rev-vdW-DF2 run on bare Ta(110), ordered monolayer of the thiol C18H38S (R-SH → RS* + ½ H2, R = octadecyl), 4.35 molecules per nm², 1 per cell (remark: this kind of calculation missed its lab check; such tilts were far too large) finished: tilt angle of the tails relative to the surface normal = 37 degrees
rev-vdW-DF2 run on (0001) face of bare cobalt, ordered monolayer of the phosphonic acid C11H26NO3P (R-PO(OH)2 → RPO3H* + ½ H2, R = 11-aminoundecyl), 3.81 molecules per nm², 1 per cell (remark: this kind of calculation missed its lab check; such tilts were far too large) finished: tilt angle of the tails relative to the surface normal = 52 degrees
rev-vdW-DF2 run on (111) face of bare aluminum, ordered monolayer of the thiol C11H24OS (R-SH → RS* + ½ H2, R = 11-hydroxyundecyl), 3.63 molecules per nm², 1 per cell (remark: this kind of calculation missed its lab check; such tilts were far too large) finished: tilt angle of the tails relative to the surface normal = 49 degrees
rev-vdW-DF2 run on bare (110) surface of NiAl, ordered monolayer of the alkyne C6H10 (R-C≡CH → RCC* + ½ H2, R = butyl), 4.33 molecules per nm², 1 per cell (remark: this kind of calculation missed its lab check; such tilts were far too large) finished: tilt angle of the tails relative to the surface normal = 41 degrees
rev-vdW-DF2 run on (0001) face of bare rhenium, ordered monolayer of the phosphonic acid C10H6F17O3P (R-PO(OH)2 → RPO3H* + ½ H2, R = 1H,1H,2H,2H-perfluorodecyl), 3.05 molecules per nm², 1 per cell (remark: this kind of calculation missed its lab check; such tilts were far too large) finished: tilt angle of the tails relative to the surface normal = 46 degrees
rev-vdW-DF2 run on bare (100) surface of ZrN, ordered monolayer of the carboxylic acid C5H10O2 (R-COOH → RCOO* + ½ H2, R = butyl), 4.77 molecules per nm², 1 per cell (remark: this kind of calculation missed its lab check; such tilts were far too large) finished: tilt angle of the tails relative to the surface normal = 35 degrees
rev-vdW-DF2 run on H:Ge(100)-(2×1) with one Ge–H bond per dimer atom, ordered monolayer of the alkene C13H24 (Ge-H* + R-CH=CH2 → Ge-CH2CH2R*, R = undec-10-enyl), 3.13 molecules per nm², 1 per cell (remark: this kind of calculation missed its lab check; such tilts were far too large) finished: tilt angle of the tails relative to the surface normal = 59 degrees
rev-vdW-DF2 run on (110) face of bare niobium, ordered monolayer of the phosphonic acid C8H19O3P (R-PO(OH)2 → RPO3H* + ½ H2, R = octyl), 4.34 molecules per nm², 1 per cell (remark: this kind of calculation missed its lab check; such tilts were far too large) finished: tilt angle of the tails relative to the surface normal = 37 degrees